adsorbate-free NiAl(110), ordered monolayer of the phosphonic acid C11H23O3P (R-PO(OH)2 → RPO3H* + ½ H2, R = undec-10-enyl), 1-molecule cell, 4.33 molecules/nm² by rev-vdW-DF2 (remark: this kind of calculation missed its lab check; such tilts were far too large) → chain tilt angle from the surface normal 37 °
bare Ir(111), ordered monolayer of the amine C12H27N (R-NH2 → RNH2*, R = dodecyl), 5.24 molecules per nm², 1 per cell by rev-vdW-DF2 (remark: this kind of calculation missed its lab check; such tilts were far too large) → chain tilt angle from the surface normal 4 °
hydroxylated monoclinic ZrO2(-111) with 4.5 bridging OH per nm², ordered monolayer of the aminosilane C14H16F17NSi (O-H* + R-SiMe2(NMe2) → O-SiMe2R* + HNMe2, R = 1H,1H,2H,2H-perfluorodecyl), 1-molecule cell, 2.25 molecules/nm² by rev-vdW-DF2 (remark: this kind of calculation missed its lab check; such tilts were far too large) → chain tilt angle from the surface normal 50 °
bare Au(111), ordered monolayer of the phosphonic acid C11H25O4P (R-PO(OH)2 → RPO3H* + ½ H2, R = 11-hydroxyundecyl), 4.58 molecules per nm², 1 per cell by rev-vdW-DF2 (remark: this kind of calculation missed its lab check; such tilts were far too large; without the herringbone reconstruction) → chain tilt angle from the surface normal 38 °